Calculated properties

- AlF3 in the amorphous phase, reaction Al(C2H5)2* + F* + Zn(C2H5)2(g) → Al(C2H5)3* + ZnF(C2H5)(g) at a top Al atom (originally bonded to 5 F), 1.39 nm² supercell: ωB97M-V//r2SCAN+rVV10 (remark: not checked against measurements; a state may be metastable; one site of one small amorphous model) reaction energy ΔE for taking up the ligand 1.85 eV
- fluorinated α-phase Al2O3(0001) with 10.2 F per square nanometre, reaction Al(acac)2* + F* + Sn(acac)2(g) → Al(acac)3* + SnF(acac)(g) at a top Al atom (originally bonded to 3 F and 3 O), restructured surface, 1.37 nm² supercell: ωB97M-V//r2SCAN+rVV10 (remark: not checked against measurements; a state may be metastable; crowded by its periodic images; the starting site has a lower form; the surface has many rebuilt forms, and lower ones may exist) reaction energy ΔE for taking up the ligand -0.21 eV
- amorphous HfO2 surface with an F coverage of 6.7 nm⁻², reaction HfI2* + F* + HI(g) → HfI3* + HF(g) at a top Hf atom (originally bonded to 5 F and 1 O), 1.19 nm² supercell: RPBE//r2SCAN+rVV10 (remark: not checked against measurements; a state may be metastable; one patch of a glass that a learned potential made; the surface is metastable, as it has a lower form) reaction energy ΔE for taking up the ligand 0.64 eV
- fluorinated m-ZrO2(-111) with 18.0 F/nm², reaction Zr(C2H5)* + F* + C2H6(g) → Zr(C2H5)2* + HF(g) at a top Zr atom (originally bonded to already come out onto the surface, 6.4 Å from its site, and has 6 F), restructured surface, 1.33 nm² supercell: RPBE//r2SCAN+rVV10 (remark: not checked against measurements; includes a rearrangement of the surface; the surface has many rebuilt forms, and lower ones may exist; the surface is metastable, as it has a lower form) reaction energy ΔE for taking up the ligand 1.66 eV